First-principles data

The vacancy–Mn complex (V_Ga–Mn_Ga) in wurtzite gallium(III) nitride (charge -2, spin 3/2, about Cs symmetry, nucleus: Mn with 4 N at 1.72 to 1.99 Å, part of the defect and with the most spin) was studied in r2SCAN on HSE06 geometries (remark: transition-metal guests' couplings missed their lab check; may be spin-contaminated; the orbital term is left out, and may be large), where its ⁵⁵Mn isotropic hyperfine coupling constant equals -72.8 MHz and its uniaxial hyperfine parameter b of manganese-55 (defined by A∥ = a + 2b) equals -50.9 MHz.